Ti$_2$VTe$_6$ (C2/m) was studied in r2SCAN+rVV10, where its elastic constant (C44) equals 22.6 GPa, its elastic constant (C55) equals 14.8 GPa, its elastic constant (C66) equals 23.7 GPa, its elastic constant (C15) equals 4.6 GPa, its elastic constant (C25) equals 4.1 GPa and its elastic constant (C35) equals 9.5 GPa.
Within r2SCAN+rVV10, Ca$_2$SeI$_2$ (R$\bar{3}$m) is found to have a hole mass (in the ab plane) of 1.6 m_e and a hole mass (along c) of 0.58 m_e.